At the ωB97M-V//r2SCAN+rVV10 level, the etch step *Ga + *NH2 + HCl(g) + H2O(g) → *Ga-Cl + H2O(g) + NH3(g) (HCl turning NH2 into NH3, with H2O as the proton's relay) on GaN(0001) (0.75 ML NH$_2$ + 0.25 ML NH$_3$, occupying all Ga top sites) (1.05 nm² surface cell) (remark: not checked against measurements; the polar slab has an unscreened field; the saddle may be that of another motion) shows a forward activation barrier from an intermediate state of 1.18 eV, a transition state energy with respect to the separated reactants of -0.16 eV and a barrier for the reverse step, starting from the adsorbed products of 1.66 eV.
At the TASK level, the oxygen vacancy with an added hydrogen atom near the interface of monoclinic HfO$_2$(001) deposited on amorphous SiO$_2$ (m-HfO$_2$ side of interface 1, defect-interface separation 1.5 Å) (remark: one site in one model; the passivant doesn't stay bonded at the defect; the defect moves or rebonds away from this site; its depth differs with its charge; the same calculation in HSE06 missed its lab check) shows a +3/+1 transition energy with respect to the valence-band top of monoclinic HfO$_2$ of 2.63 eV.
At the r2SCAN ΔSCF on HSE06 geometries level, a Ga atom (bonded to 3 N at 1.85 to 1.87 Å; 0.0 Å from the defect's centre; 1.1 Å into the GaN from the interface at the Ga face (0001) of GaN) at a Ga dangling bond (backed by three N) (charge +1; 1.1 Å into the GaN from the interface at the Ga face (0001) of GaN) in a stack of GaN/SiO$_2$ heterostructure formed on the polar surfaces of GaN (remark: atoms' shifts narrowly missed their lab check; one small model of the interface) shows a Ga 2p core-level shift (CLS) from the mean binding energy inside the GaN in the absence of the defect of 1.27 eV.
At the RPBE//r2SCAN+rVV10 level, the etch step (*CH2)SiF3 + H2O(g) → *CH3 + SiF3(OH)(g) (H2O breaking the last Si-C back bond) on α-cristobalite SiO2(101) with 4.9 single silanols per nm² (1.63 nm² cell) (remark: r2SCAN+rVV10 missed its lab check on barriers) shows a forward barrier from the adsorbed state of 2.17 eV, a TS energy relative to isolated reactants of 1.89 eV and a ΔE‡_rev (adsorbed products → TS) of 2.98 eV.
According to PBEsol ΔSCF on r2SCAN+rVV10 geometries, a C atom (bonded to 2 H, C and Ga; C-C 1.53 Å, C-Ga 2.06 Å) of intact adsorbed GaEt3 on bare (110) face of GaAs (areal coverage of 0.74 per square nanometer) (remark: its lab check passed, but had no case like this; at best metastable, as a reacted form is lower) has a C 1s core ionization energy (relative to the vacuum level of the surface with no adsorbate, calibrated using one experimental peak) of 288.46 eV.
According to DFT-r2SCAN, an O atom (neighbours Ga at 1.83 Å (which has 4 O), Ga at 1.94 Å (4 O), In at 2.08 Å (5 O); 2.47 Å from the defect) at interstitial H (charge -1; as H on metal; nearest metals Ga at 1.6 Å, In at 2.0 Å, Ga at 2.7 Å, In at 2.7 Å and Ga at 3.3 Å) in amorphous In-Ga oxide (In:Ga = 1:1) (remark: not checked against measurements; a learned potential made the glass; usually not the lowest form at this charge; without the cell's charged background, about 0.2 eV higher per unit of positive charge; with the core hole its sign may differ) has an initial-state oxygen 1s core-electron binding energy minus its mean value in the film without defects of -0.18 eV and an initial-state O 1s core-level binding energy shift relative to the same atom in the defect-free structure of -0.55 eV.
At the DFT-r2SCAN level, a Zn atom (bonded to 4 O; 3.82 Å from the defect) at interstitial H (charge +1; as a hydroxyl; nearest metals Zn at 2.3 Å, Ga at 2.4 Å, Zn at 2.5 Å, Ga at 2.7 Å and Ga at 3.2 Å) in amorphous ternary oxide containing gallium and zinc in a mole ratio of 2 to 1 (remark: not checked against measurements; a learned potential made the glass; includes a lasting rearrangement of the glass; without the cell's charged background, about 0.2 eV higher per unit of positive charge; with the core hole its sign may differ) shows an initial-state zinc 1s core-electron binding energy minus its mean value in the film without defects of 0.50 eV and an initial-state Zn 1s core-level binding energy shift relative to the same atom in the defect-free structure of 0.11 eV.
At the PBEsol with a finer k-mesh on r2SCAN+rVV10 geometries level, a shorted thin-film capacitor of wurtzite-structured Al$_{0.67}$Sc$_{0.33}$N(0001) with Ti-terminated TiN(111) as top and bottom electrodes (8 cation planes thick, ordered alloy with zigzag chains of the rarer cation, rock-salt TiN strained to fit the film, abrupt single-domain model, with Ru in place of the metal of the electrode's first plane at its top interface, at the top electrode) (remark: the same calculation in r2SCAN+rVV10 missed its lab check; the electrode is strained by up to 5.6%; an electrode reconstructed; includes any change in the interface's bonding) shows a change in electron Schottky barrier height on polarization reversal (P away from minus toward the electrode) of -0.07 eV.
According to RPBE on rescaled r2SCAN geometries, Al$_2$Sc (Fd$\bar{3}$m, no. 227) (remark: not checked against measurements) has a bulk ballistic conductance per unit area along [001] at room temperature of 0.523 ×10¹⁵ S/m².
According to r2SCAN molecular dynamics, one impact of a neutral 50 eV Ar atom on freestanding monolayer h-BN (incident at 75° from the normal, on a line that passes 1.94 Å from N at the top and 1.56 Å from B at the top, slab at 0 K, depths below the host's highest atom, negative above it) (remark: one trajectory, not a mean) has a potential energy gained by the system at time 25.9 fs of 0.46 eV, a potential energy gained by the system at time 30.1 fs of 0.80 eV, a potential energy gained by the system at time 51.5 fs of 3.06 eV, a potential energy gained by the system at time 69.1 fs of 2.32 eV, a potential energy gained by the system at time 95.5 fs of 1.85 eV and a potential energy gained by the system at time 117.4 fs of 2.07 eV.
At the HSE06//r2SCAN+rVV10 level, Cl/InAs(110) (single adatom, bare surface) (remark: the same calculation in r2SCAN+rVV10 missed its lab check on barriers; the program warned about an electronic state) shows a surface migration energy by the hopping mechanism, easiest direction of 0.394 eV and a hopping diffusion barrier along the second easiest direction of 0.705 eV.
According to DFT-r2SCAN, cleavage on the (10-10) plane of ZnS (P63mc) (wurtzite structure, cut between atomic planes 2.20 Å apart, with Zn and S outermost on both sides) has an energy per unit area to pull the two half-crystals rigidly apart by 0.15 Å of 0.070 J/m2, an energy per unit area to pull the two half-crystals rigidly apart by 0.3 Å of 0.226 J/m2, an energy per unit area to pull the two half-crystals rigidly apart by 0.45 Å of 0.416 J/m2, an energy per unit area to pull the two half-crystals rigidly apart by 0.6 Å of 0.612 J/m2, an energy per unit area to pull the two half-crystals rigidly apart by 0.8 Å of 0.853 J/m2 and an energy per unit area to pull the two half-crystals rigidly apart by 1.05 Å of 1.103 J/m2.
According to DFT-PBEsol, silicon atoms randomly occupying calcium lattice sites in CaSi$_2$ (R$\bar{3}$m, no. 166) (defect-to-lattice-site ratio 6.1:100, corresponding to 18% of the calcium positions) (remark: many defects may have changed form on relaxing; not fully relaxed) has a density of states at the Fermi level of 0.26 states/(eV atom).
According to LAK with a full core hole on r2SCAN geometries, an O atom (of a hydroxyl; neighbours Ga at 1.94 Å (which has 4 O), Zn at 2.19 Å (4 O), Zn at 2.21 Å (4 O); H at 0.989 Å; 0.99 Å from the defect) at interstitial H (charge +1; as a hydroxyl; nearest metals Ga at 2.4 Å, Ga at 2.6 Å, Zn at 2.7 Å, Zn at 2.9 Å and In at 3.2 Å) in low-density a-InGaZnO$_4$ (ρ = 4.75 g/cm³) (1 eV broadening applied, energy calibrant: measured ZnO peak) (remark: such values missed their lab check; a learned potential made the glass) has an O K-edge onset energy (σ = 0.25 Mb) of 533.72 eV, a centroid energy of the O K-edge absorption spectrum between 528 and 548 eV of 539.23 eV, an energy of the 1st of 2 peaks in the oxygen K-edge X-ray absorption spectrum of 535.3 eV and an O K-edge absorption peak energy (2nd of 2 peaks) of 537.9 eV.
According to rev-vdW-DF2, the reaction Cu(dmap)2* → Cu(CH3N(CH3)CH2CH(CH2)O)(dmap)* + H* on Al-terminated θ-CuAl2(001) (dmap: 1-dimethylamino-2-propoxide) (remark: this method missed its lab check; a bond is so stretched that an adsorbate may be little more than its pieces) has an activation barrier relative to the adsorbed reactant of 1.85 eV.
According to LAK on r2SCAN geometries, an O atom (bonded to 3 In; 3.55 Å from the defect) at interstitial H (charge +1; as a hydroxyl; nearest metals In at 2.6 Å, In at 2.7 Å, In at 3.1 Å, In at 3.3 Å and In at 3.4 Å) in In$_2$O$_3$ in the amorphous state (remark: such values missed their lab check; a learned potential made the glass; includes a lasting rearrangement of the glass) has a ¹⁷O quadrupole coupling constant (C_Q) of 5.58 MHz.